Computed values

Co3Cu2 (space group R-3m)
functional: EAM (force field)
arithmetic mean of the Voigt and Reuss shear moduli: 58.21 GPa
VRH Young's modulus: 154.2 GPa
single-crystal elastic constant C11: 254.2 GPa
single-crystal elastic constant C12: 109.1 GPa
single-crystal elastic constant C13: 83.07 GPa
single-crystal elastic constant C33: 263.4 GPa

1T-MoS2 (space group P-3m1), at 1 GPa
functional: v2-sregTM
average DOS within approximately ±0.2 eV of the Fermi level: 0.418 states/eV per atom
mean Fermi speed: 3.912 10⁵ m/s

At$_{2}$Cl$_{2}$Cs$_{2}$Ge (space group No. 139)
functional: TASK
calculated minimum direct band gap: 2.212 eV

HgInLaSe$_{3}$ (space group No. 63)
functional: WC
volume: 28 Å³ per atom

CoGeRhTi (space group No. 160)
functional: PET-OMat-S (machine-learned potential)
formation energy from the elements: -0.6 eV per atom

Ag$_{2}$MgS$_{2}$SeSiTe (space group No. 9)
functional: TM
average electron effective mass: 0.60 mₑ

CrSb$_{2}$ (space group No. 34), uniaxially strained by -1% along [100]
functional: PET-OMat-S (machine-learned potential)
E(ε) − E(0): 0.430 meV atom⁻¹
uniaxial stress (tension positive): -0.551 GPa

TlAlPo2 (space group I4/mcm), +3% biaxial strain in the (001) plane
functional: PET-MAD-S 1.6 (machine-learned potential)
volume: 36 Å³ per atom

Au$_{4}$CoRu$_{4}$ (space group No. 139), (100) in-plane biaxial strain of -1.2%
functional: r2SCAN
average DOS within approximately ±0.2 eV of the Fermi level: 0.782 states/eV per atom
spin polarization ratio near the Fermi energy: -18.56 %
maximum spin magnetic moment on a single atom: 2.198 μB

Ba2DyBiO6 (space group Fm-3m), at 4 GPa
functional: r2SCAN
average DOS within approximately ±0.2 eV of the Fermi level: 0.332 states/eV per atom
spin polarization ratio near the Fermi energy: -97.51 %
maximum spin magnetic moment on a single atom: 4.940 μB

Pu2Rh2In (space group P4/mbm), +1.5% shear strain between [110] and [001]
functional: PBEsol+D3(BJ)
average DOS within approximately ±0.2 eV of the Fermi level: 2.711 states/eV per atom
spin polarization ratio near the Fermi energy: 82.64 %
maximum spin magnetic moment on a single atom: 4.570 μB

As$_{2}$CsHMoO$_{9}$ (space group No. 14)
functional: PBEsol
volume: 17 Å³ per atom

Nb$_{2}$NiTaW$_{4}$ (space group No. 12), (001) in-plane biaxial strain of -2%
functional: WC
average DOS within approximately ±0.2 eV of the Fermi level: 0.786 states/eV per atom

Co3PdNi2 (space group P3m1)
functional: PBEsol
net magnetization: 1.1 μB per atom

ordered Cs$_{0.75}$Rb$_{0.25}$O$_{2}$ (space group No. 5)
functional: LDA
calculated energy gap: 0.0 eV

Hf$_{3}$NiPtZr$_{3}$ (space group No. 146)
functional: PBEsol
average DOS within approximately ±0.2 eV of the Fermi level: 1.169 states/eV per atom
arithmetic mean of the Voigt and Reuss shear moduli: 23.02 GPa
VRH Young's modulus: 65.36 GPa
single-crystal elastic constant C11: 165.8 GPa
single-crystal elastic constant C12: 111.4 GPa
single-crystal elastic constant C13: 128.6 GPa